Computed values

MgHgO2 (R-3m) was studied in Boltzmann equation in the hybrid HSE06, where its HSE06 Boltzmann-transport lattice thermal conductivity anisotropy (highest/lowest direction) at room temperature equals 1.91, its lowest principal lattice thermal conductivity (LTC) at room temperature from an HSE06 phonon BTE calculation equals 13.52 W/mK, its mode-averaged phonon linewidth normalized by frequency at room temperature with the HSE06 hybrid functional equals 2.6 % and its average lattice thermal conductivity at room temperature from the Boltzmann transport equation (HSE06) equals 17.63 W/mK.

CrVMoO7 (P-1) was studied in Boltzmann equation in the hybrid HSE06 (remark: without scattering by spins), where its HSE06 Boltzmann-transport lattice thermal conductivity anisotropy (highest/lowest direction) at room temperature equals 1.52, its lowest principal lattice thermal conductivity (LTC) at room temperature from an HSE06 phonon BTE calculation equals 2.92 W/mK and its average lattice thermal conductivity at room temperature from the Boltzmann transport equation (HSE06) equals 3.55 W/mK.